Computed values

trigonal CsNb6Te8 (P-3)
functional: r²SCAN+rVV10
G-modulus: 44 GPa
tensile modulus: 110 GPa

rhombohedral Sb3AsTe3 (R3m)
functional: r²SCAN+rVV10
G-modulus: 25 GPa
tensile modulus: 63 GPa

Rb2Te3O7 (P-1)
functional: r²SCAN
G-modulus: 11 GPa
tensile modulus: 27 GPa

hexagonal Y3In (P63/mmc)
functional: r²SCAN
G-modulus: 30 GPa
tensile modulus: 75 GPa

tetragonal Hf4Ni4Si7 (I4/mmm)
functional: r²SCAN
G-modulus: 111 GPa
tensile modulus: 277 GPa

Rb4AuS (R-3m)
functional: r²SCAN+rVV10
G-modulus: 6 GPa
tensile modulus: 15 GPa

monoclinic Mn2Fe3Al4 (C2/m)
functional: r²SCAN
G-modulus: 68 GPa
tensile modulus: 169 GPa

Ni2Te4I (R-3m)
functional: r²SCAN+rVV10
G-modulus: 21 GPa
tensile modulus: 55 GPa

antiperovskite Pr3InN (Pm-3m)
functional: r²SCAN
G-modulus: 54 GPa
tensile modulus: 131 GPa

rhombohedral ZrSnO3 (R-3)
functional: r²SCAN
G-modulus: 20 GPa
tensile modulus: 48 GPa

tetragonal Cd4MnTe5 (I-4)
functional: r²SCAN+rVV10
G-modulus: 13 GPa
tensile modulus: 36 GPa

hexagonal NaLaSb (P63/mmc)
functional: r²SCAN
G-modulus: 14 GPa
tensile modulus: 39 GPa

triclinic PbLa16Ni7Ir8O48 (P-1)
functional: r²SCAN+U
G-modulus: 53 GPa
tensile modulus: 144 GPa

trigonal Bi4Sb2Se9 (P-3m1)
functional: r²SCAN+rVV10
G-modulus: 21 GPa
tensile modulus: 53 GPa

hexagonal Os3Rh (P-6m2)
functional: r²SCAN
G-modulus: 216 GPa
tensile modulus: 546 GPa

cubic V2RuGe (F-43m)
functional: r²SCAN
G-modulus: 95 GPa
tensile modulus: 248 GPa

tetragonal Ba3Bi2O6 (I4/mmm)
functional: r²SCAN
G-modulus: 32 GPa
tensile modulus: 85 GPa

rhombohedral CsMnCl3 (cesium manganese chloride) (R-3m)
functional: r²SCAN+U+rVV10
G-modulus: 14 GPa
tensile modulus: 35 GPa

monoclinic CaNb2O6 (calcium metaniobate) (C2/m)
functional: r²SCAN
G-modulus: 52 GPa
tensile modulus: 133 GPa

rhombohedral Bi2SnS4 (R-3m)
functional: r²SCAN
G-modulus: 17 GPa
tensile modulus: 41 GPa

Y3SCl3 (R-3)
functional: r²SCAN+rVV10
G-modulus: 17 GPa
tensile modulus: 44 GPa

triclinic Ca7MgNb8F48 (P-1)
functional: r²SCAN
G-modulus: 12 GPa
tensile modulus: 22 GPa

chalcopyrite magnesium silicon phosphide (I-42d)
functional: r²SCAN
G-modulus: 38 GPa
tensile modulus: 98 GPa

orthorhombic CaNi5B2 (Immm)
functional: r²SCAN
G-modulus: 81 GPa
tensile modulus: 208 GPa